Simulation summary

Task: estimate the r²SCAN result for the neutral point defect v_{V} (site 3 of 3) in Cr3Mn2V3 in Pmmm (32-atom supercell, referenced to the pure elements).
Answer: defect formation energy 4.31 eV

Q: What does r2SCAN+D3(BJ)-ATM give for the neutral point defect Li_{i} in S6Se2Sn3Ti in P3m1 (36-atom supercell, referenced to the pure elements) (remark: doubtful)?
A: The defect formation energy is -2.13 eV.

Q: What does HSE give for the neutral point defect Y_{Ga} in GaSrY in P4/nmm (24-atom supercell, referenced to the pure elements) (remark: doubtful: it includes the strain energy of another functional's geometry)?
A: The defect formation energy is 4.14 eV.

Task: estimate the HSE result for the neutral point defect V_{W} in AlMoTiW in F-43m (32-atom supercell, referenced to the pure elements) (remark: doubtful: it includes the strain energy of another functional's geometry).
Answer: defect formation energy 1.62 eV